RbBiO2 [C2/c]; DFT (r2SCAN); calculated band gap 2.4 eV
RbTlMg2F6 [Fm-3m, no. 225]; r2SCAN0; calculated band gap 7.4 eV
Si2P2Se [Imm2]; r2SCANh; calculated band gap 1.7 eV
CsNbF6 (cesium hexafluoroniobate(V)) [F-43m, no. 216]; hybrid DFT (HSE06); calculated band gap 7.9 eV
V2BAs [P63/mmc]; DFT-PBE; calculated band gap 0.0 eV
Na2CoSiO4 (sodium cobalt orthosilicate) [Pc, no. 7]; DFT (r2SCAN); calculated band gap 2.2 eV
TlVO3 [Pbcm]; hybrid DFT (HSE06); calculated band gap 4.0 eV
Ba5Lu2Hf5O18 [P21, no. 4]; hybrid DFT (HSE06); calculated band gap 5.1 eV
HfNbGaC [R-3m, no. 166]; DFT (r2SCAN); calculated band gap 0.0 eV
Cs8Te3 [Pm-3m, no. 221]; DFT-PBE; calculated band gap 0.2 eV
Na2AgSbS4 [P-42m, no. 111]; DFT (r2SCAN); calculated band gap 1.3 eV
KTiCuAs2 [I-4m2, no. 119]; hybrid DFT (HSE06); calculated band gap 1.0 eV
Pd3AuS4 [P42/m, no. 84]; hybrid DFT (HSE06); calculated band gap 0.0 eV
K2Al2Sb2O7 [P-3m1, no. 164]; hybrid DFT (HSE06); calculated band gap 4.5 eV
Ba2SeCl3 [I4/mmm, no. 139]; hybrid DFT (HSE06); calculated band gap 2.8 eV
Ag3FeCl6 [C2/m]; r2SCAN+rVV10; calculated band gap 0.7 eV
RbScSiO4 [I-4]; DFT (r2SCAN); calculated band gap 4.8 eV
NaLaTe2 [R-3m, no. 166]; DFT-PBE; calculated band gap 1.6 eV
Li3GaAl2O6 [C2/m, no. 12]; DD-r2SCANH with spin-orbit coupling; calculated band gap 9.2 eV
rhombohedral BiAlO3 [R3c]; hybrid DFT (HSE06); calculated band gap 4.1 eV
RbMgBe2F7 [R-3m, no. 166]; DFT (r2SCAN); calculated band gap 7.3 eV
BaThV2O8 [I-4m2]; DD-r2SCANH with spin-orbit coupling; calculated band gap 5.5 eV
PrBi2O4Br [P4/mmm, no. 123]; r2SCAN+rVV10 (remark: 4f levels left out); calculated band gap 1.5 eV
CdMoTeO6 (cadmium telluromolybdate) [P-421m, no. 113]; hybrid DFT (HSE06); calculated band gap 4.4 eV; vs measured: band gap 3.59 eV (tetragonal)